Simulation summary

crystal & system & functional & remark & result \\
\hline
layer of adsorbed C5H5 on a Ni(111) slab & 1.32 nm² surface supercell & r²SCAN+rVV10//rev-vdW-DF2 & not checked against measurements; its magnetic state may differ from rev-vdW-DF2's & average formation energy per adsorbate with respect to CH$_4$ and H$_2$ gases, 2.3 adsorbates/nm² 4.87 eV \\
F adlayer on IrSi(011) with Si termination, indexed with b < a < c & 1.57 nm² surface supercell & RPBE//rev-vdW-DF2 & not checked against measurements; the surface itself rearranges; lies above a mixture of thinner and denser layers in rev-vdW-DF2; may be far too high, as forms that rebuild the surface were set aside & adlayer formation energy per adsorbate at 10.2/nm², with gas-phase F$_2$ as the reference state -3.30 eV \\
an adlayer of atomic Br on Si-terminated ZrSi2(021) (axes c < a < b) & 0.92 nm² cell & RPBE//rev-vdW-DF2 & not checked against measurements & adlayer formation energy per adsorbate at 7.6/nm², with gas-phase Br$_2$ as the reference state -1.25 eV; adlayer formation energy per adsorbate at 8.7/nm², with gas-phase Br$_2$ as the reference state -1.13 eV; adlayer formation energy per adsorbate at 9.8/nm², with gas-phase Br$_2$ as the reference state -1.06 eV \\
P-covered Ir(111) surface (atomic P adlayer) & 1.03 nm² surface supercell & rev-vdW-DF2 & - & average formation energy per adsorbate with respect to PH$_3$ and H$_2$ gases, 13.6 adsorbates/nm² -1.24 eV; average formation energy per adsorbate with respect to PH$_3$ and H$_2$ gases, 15.5 adsorbates/nm² -1.02 eV; average formation energy per adsorbate with respect to PH$_3$ and H$_2$ gases, 17.4 adsorbates/nm² -0.82 eV \\
an adlayer of atomic F on Mo/Si-terminated tetragonal MoSi2(110) & 1.25 nm² cell & r²SCAN+rVV10//rev-vdW-DF2 & not checked against measurements; at best metastable in rev-vdW-DF2 & adlayer formation energy per adsorbate at 16.8/nm², with gas-phase F$_2$ as the reference state -3.38 eV \\
Si-terminated HfSi(210) (unit cell with b < c < a) with an adsorbed layer of OH & 1.07 nm² surface supercell & rev-vdW-DF2 & not checked against measurements & average formation energy per adsorbate with respect to H$_2$O and H$_2$ gases, 0.9 adsorbates/nm² -1.27 eV; average formation energy per adsorbate with respect to H$_2$O and H$_2$ gases, 3.7 adsorbates/nm² -1.25 eV; average formation energy per adsorbate with respect to H$_2$O and H$_2$ gases, 7.5 adsorbates/nm² -1.12 eV; average formation energy per adsorbate with respect to H$_2$O and H$_2$ gases, 9.4 adsorbates/nm² -1.04 eV \\
self-adsorbed atomic Mo on Mo(111) & 1.2 nm² surface supercell & rev-vdW-DF2 & not checked against measurements & ΔE$_f$ per adsorbate at 0.8 nm^-2 vs. Mo(s), mean 0.21 eV; ΔE$_f$ per adsorbate at 5.8 nm^-2 vs. Mo(s), mean -0.01 eV; ΔE$_f$ per adsorbate at 17.5 nm^-2 vs. Mo(s), mean 0.01 eV \\
adsorbed layer of CN on Si-terminated MnP-type RhSi(011), indexed with b < a < c & 1.58 nm² surface supercell & r²SCAN+rVV10//rev-vdW-DF2 & not checked against measurements & coverage-dependent average formation energy per adsorbate, θ = 0.6 nm⁻², relative to CH$_4$, NH$_3$ and H$_2$ in the gas phase 2.78 eV; coverage-dependent average formation energy per adsorbate, θ = 2.5 nm⁻², relative to CH$_4$, NH$_3$ and H$_2$ in the gas phase 2.87 eV; coverage-dependent average formation energy per adsorbate, θ = 5.1 nm⁻², relative to CH$_4$, NH$_3$ and H$_2$ in the gas phase 2.91 eV; coverage-dependent average formation energy per adsorbate, θ = 10.1 nm⁻², relative to CH$_4$, NH$_3$ and H$_2$ in the gas phase 3.12 eV \\